DFT results

Compound; System; Functional; Remark; Result
amorphous Ga2O3; "Ga atom (bonded to 5 O; to 4 O without the defect; 3.56 Å from the defect) at an O vacancy (charge +2; the missing O was bonded to 3 Ga; nearest metals Ga at 1.9 Å, Ga at 2.1 Å, Ga at 2.3 Å, Ga at 3.0 Å and Ga at 3.1 Å)"; r2SCAN; "such values missed their lab check; a learned potential made the glass; includes a lasting rearrangement of the glass"; "C_Q (e²qQ/h) of ⁷¹Ga 16.5 MHz; quadrupole asymmetry parameter η 0.72"
amorphous InGaZnO4; "Ga atom (bonded to 5 O; 3.43 Å from the defect) at an O vacancy holding two H (charge 0; as two H on metals; the missing O was bonded to 2 In, 1 Ga and 1 Zn; nearest metals Ga at 2.1 Å, In at 2.2 Å, Zn at 2.3 Å, In at 2.5 Å and Zn at 3.2 Å)"; r2SCAN; "such values missed their lab check; a learned potential made the glass; the sign means little, as η is near 1"; "C_Q (e²qQ/h) of ⁷¹Ga 13.6 MHz; quadrupole asymmetry parameter η 0.91"
indium gallium oxide (amorphous, 1 In per 1 Ga); "Ga atom (bonded to 5 O; 2.42 Å from the defect) at interstitial H (charge +1; as a hydroxyl; nearest metals Ga at 2.4 Å, In at 2.6 Å, In at 2.6 Å, In at 2.9 Å and In at 3.2 Å)"; r2SCAN; "such values missed their lab check; a learned potential made the glass"; "C_Q (e²qQ/h) of ⁷¹Ga -26.2 MHz; quadrupole asymmetry parameter η 0.36"
indium gallium oxide (amorphous, 1 In per 5 Ga); "Ga atom (bonded to 4 O; 3.94 Å from the defect) at an O vacancy holding one H (charge +1; as H on metal; the missing O was bonded to 1 In and 3 Ga; nearest metals Ga at 2.0 Å, In at 2.3 Å, Ga at 2.4 Å, Ga at 2.9 Å and In at 3.6 Å)"; r2SCAN; "such values missed their lab check; a learned potential made the glass"; "C_Q (e²qQ/h) of ⁷¹Ga 24.4 MHz; quadrupole asymmetry parameter η 0.28"
non-crystalline In–Ga–Zn oxide with [In]:[Ga]:[Zn] = 1:1:4; "Ga atom (bonded to 4 O; 3.27 Å from the defect) at an O vacancy holding two H (charge +2; as one H on metal and a hydroxyl; the missing O was bonded to 1 Ga and 2 Zn; nearest metals Ga at 1.8 Å, Zn at 1.9 Å, Zn at 2.9 Å, Ga at 3.3 Å and Zn at 3.4 Å)"; r2SCAN; "such values missed their lab check; a learned potential made the glass"; "C_Q (e²qQ/h) of ⁷¹Ga -8.5 MHz; quadrupole asymmetry parameter η 0.72"
non-crystalline In–Ga–Zn oxide with [In]:[Ga]:[Zn] = 1:4:1; "Ga atom (bonded to 4 O; 3.34 Å from the defect) at an O vacancy (charge +2; the missing O was bonded to 1 In and 2 Ga; nearest metals Ga at 2.4 Å, In at 2.5 Å, Ga at 2.9 Å, Ga at 2.9 Å and Ga at 3.3 Å)"; HSE06 on r2SCAN geometries; "such values missed their lab check; a learned potential made the glass; the sign means little, as η is near 1"; C_Q (e²qQ/h) of ⁷¹Ga -18.7 MHz
non-crystalline In–Ga–Zn oxide with [In]:[Ga]:[Zn] = 2:2:1; Ga atom (bonded to 5 O at 1.87 to 1.97 Å), defect-free, quenched sample 6; r2SCAN with semicore states; "such values missed their lab check; a learned potential made the glass"; C_Q (e²qQ/h) of ⁷¹Ga 17.6 MHz
non-crystalline In–Ga–Zn oxide with [In]:[Ga]:[Zn] = 2:1:1; "Ga atom (bonded to 5 O; 2.43 Å from the defect) at an O vacancy holding one H (charge +1; as H on metal; the missing O was bonded to 2 Ga and 1 Zn; nearest metals Ga at 1.9 Å, Zn at 1.9 Å, Ga at 2.4 Å, Ga at 2.4 Å and Ga at 3.4 Å)"; HSE06 on r2SCAN geometries; "such values missed their lab check; a learned potential made the glass; the sign means little, as η is near 1"; C_Q (e²qQ/h) of ⁷¹Ga -10.2 MHz
gallium zinc oxide (amorphous, 2 Ga per 1 Zn); Ga atom (bonded to 4 O at 1.81 to 1.89 Å), defect-free, quenched sample 1; LAK on r2SCAN geometries; "such values missed their lab check; a learned potential made the glass"; C_Q (e²qQ/h) of ⁷¹Ga 17.3 MHz
gallium zinc oxide (amorphous, 1 Ga per 5 Zn); "Ga atom (bonded to 4 O; 3.86 Å from the defect) at an O vacancy holding two H (charge +2; as one H on metal and a hydroxyl; the missing O was bonded to 4 Zn; nearest metals Zn at 2.1 Å, Zn at 2.2 Å, Zn at 2.3 Å, Zn at 2.8 Å and Zn at 3.7 Å)"; LAK on r2SCAN geometries; "such values missed their lab check; a learned potential made the glass"; C_Q (e²qQ/h) of ⁷¹Ga -16.5 MHz